DFT results

Crystal	System	Functional	net spin magnetization summed over all B sites [electrons]	net spin magnetization summed over all Mg sites [electrons]	net spin magnetization summed over all N sites [electrons]
c-boron nitride	Mg-Mg pair (Mg_{B}–Mg_{B}), charge state -1, total spin 1/2, approximate point group C2v	DD-PBE0 on HSE06 geometries	-0.02	0.03	0.99